First-principles data

Within DFT (PBEsol), MnSnN2 [I-42d] (on the lattice of ZnSnN2) is found to have a minimum optical phonon frequency ω_min at the Γ point (imaginary modes negative) of 125.3 cm^-1.
Within DFT (r2SCAN), Ca2CN2F2 [P-3m1] is found to have a minimum optical phonon frequency ω_min at the Γ point (imaginary modes negative) of 105.2 cm^-1, a mean κ_lat (T = 300 K) of 8.169 W/m-K, a κ_lat ⊥ c at 300 K of 9.730 W/m-K, a κ_L,c(300 K) of 5.046 W/m-K and an average lattice thermal conductivity of the isotopically pure crystal at 300 K of 8.227 W/m-K.
Within MACE-MPA-0 (machine-learned potential), TaNbAsP3 [Cm] is found to have a minimum optical phonon frequency ω_min at the Γ point (imaginary modes negative) of 117.8 cm^-1.
Within rVV10, Sn2PbGeSe2Te2 [Pm] (under biaxial strain of +1.6% in the (001) plane) is found to have a minimum optical phonon frequency ω_min at the Γ point (imaginary modes negative) of 18.70 cm^-1.
Within DFT (r2SCAN), CdTiTeO6 [P312] (on the lattice of MgTiTeO6) is found to have a minimum optical phonon frequency ω_min at the Γ point (imaginary modes negative) of 75.91 cm^-1, an orientationally averaged electronic relative permittivity ε_r,∞ of 4.517, a zero-frequency electronic refractive index (directional average) of 2.125 and a n_e − n_o of -0.277.
MgWPd6 [P4/mmm] was studied in hybrid DFT (HSE06), where its minimum optical phonon frequency ω_min at the Γ point (imaginary modes negative) equals 99.62 cm^-1.
Within rev-vdW-DF2, SrTl2O2 [R-3m] is found to have a minimum optical phonon frequency ω_min at the Γ point (imaginary modes negative) of 34.14 cm^-1, a mean κ_lat (T = 300 K) of 2.533 W/m-K, a κ_lat ⊥ c at 300 K of 3.455 W/m-K and an average lattice thermal conductivity of the isotopically pure crystal at 300 K of 2.540 W/m-K.
Within DFT (r2SCAN), Na4ZnAs2 [R-3m] ((0001) in-plane biaxial strain of -2.4%, no out-of-plane cell relaxation) is found to have a minimum optical phonon frequency ω_min at the Γ point (imaginary modes negative) of 41.82 cm^-1.
SrAg2Ga [R-3m] (ε = +1.6% along [1-100], all other strain components zero) was studied in DFT (r2SCAN), where its minimum optical phonon frequency ω_min at the Γ point (imaginary modes negative) equals 40.86 cm^-1.
Within vdW-DF3-opt1, CuZnGe [F-43m] (same cell size and shape as AuZnGe) is found to have a minimum optical phonon frequency ω_min at the Γ point (imaginary modes negative) of 84.50 cm^-1.
BaS2 [Immm] (under biaxial strain of +3.6% in the (010) plane) was studied in MACE-MPA-0+D3(BJ) (machine-learned potential), where its minimum optical phonon frequency ω_min at the Γ point (imaginary modes negative) equals 50.15 cm^-1.
Within DFT (PBEsol), YAgSe2 [C2/m] is found to have a minimum optical phonon frequency ω_min at the Γ point (imaginary modes negative) of 53.86 cm^-1, an orientationally averaged electronic relative permittivity ε_r,∞ of 8.684 and a zero-frequency electronic refractive index (directional average) of 2.947.
Fr2CuAgTiSe4 [C222] was studied in PET-MAD-S 1.6+D3(BJ) (machine-learned potential), where its minimum optical phonon frequency ω_min at the Γ point (imaginary modes negative) equals 26.00 cm^-1.
Within DFT (LDA), SrAg5 [F-43m] is found to have a minimum optical phonon frequency ω_min at the Γ point (imaginary modes negative) of 62.94 cm^-1.
Within PET-OMat-S (machine-learned potential), Sc2NiAs [Amm2] (under biaxial strain of -1% in the (001) plane) is found to have a minimum optical phonon frequency ω_min at the Γ point (imaginary modes negative) of 127.7 cm^-1.
Within DFT (PBEsol), Ba2C3 [Pnnm] is found to have a minimum optical phonon frequency ω_min at the Γ point (imaginary modes negative) of 59.83 cm^-1.
HfCr2SiC4 [P3m1] was studied in DFT (r2SCAN), where its minimum optical phonon frequency ω_min at the Γ point (imaginary modes negative) equals 85.49 cm^-1.
Within BEEF-vdW, L12 Pt3Ti [Pm-3m] is found to have a minimum optical phonon frequency ω_min at the Γ point (imaginary modes negative) of 95.69 cm^-1.
Within SevenNet-0+D3(BJ) (machine-learned potential), Be4IrAl [F-43m] is found to have a minimum optical phonon frequency ω_min at the Γ point (imaginary modes negative) of 222.6 cm^-1.
Within DFT (PBEsol), ZrIn2Ga [I4/mmm] (at 0.5 gigapascals) is found to have a minimum optical phonon frequency ω_min at the Γ point (imaginary modes negative) of 89.14 cm^-1.
Within DFT (PBEsol), MgZn5Se6 [P3m1] is found to have a minimum optical phonon frequency ω_min at the Γ point (imaginary modes negative) of 28.30 cm^-1, an orientationally averaged electronic relative permittivity ε_r,∞ of 6.895 and a zero-frequency electronic refractive index (directional average) of 2.626.
Within DFT (PBEsol), Al2PSb [R3m] is found to have a minimum optical phonon frequency ω_min at the Γ point (imaginary modes negative) of 41.37 cm^-1.
Within MACE-MPA-0+D3(BJ) (machine-learned potential), CdI2-type VI2 (+3% axial strain in the [1-100] direction) is found to have a minimum optical phonon frequency ω_min at the Γ point (imaginary modes negative) of 94.93 cm^-1.
Within MACE-MPA-0 (machine-learned potential), B20 NiSi (under biaxial strain of -1% in the (001) plane) is found to have a minimum optical phonon frequency ω_min at the Γ point (imaginary modes negative) of 134.5 cm^-1.